Computed values

amorphous InGaZnO4 of low density (5.24 g/cm³), In atom (neighbours O at 2.11, 2.11, 2.12, 2.24 and 2.39 Å; nearest metal Ga at 2.87 Å; 4.89 Å from the defect) at an O vacancy holding one H (charge 0; as H on metal; the missing O was bonded to 1 In, 1 Ga and 1 Zn; nearest metals In at 1.5 Å, Ga at 1.8 Å, Zn at 2.2 Å, Zn at 3.4 Å and Zn at 3.5 Å)
functional: r2SCAN
remark: a learned potential made the glass; this form is never the stable one in HSE06
s-like net spin within the atom's PAW radius: 0.007 electrons
atomic p spin population (PAW sphere): 0.003 electrons
on-site d spin population (PAW sphere): 0.000 electrons